When an adlayer of acac on Rh(100) (1.82 nm² cell, acac: acetylacetonate) is calculated with RPBE//rev-vdW-DF2 (remark: not checked against measurements), the coverage-dependent average formation energy per adsorbate, θ = 3.9 nm⁻², relative to CH₄, H₂O and H₂ in the gas phase is 7.21 eV, the coverage-dependent average formation energy per adsorbate, θ = 4.4 nm⁻², relative to CH₄, H₂O and H₂ in the gas phase is 7.48 eV and the coverage-dependent average formation energy per adsorbate, θ = 5.0 nm⁻², relative to CH₄, H₂O and H₂ in the gas phase is 7.74 eV.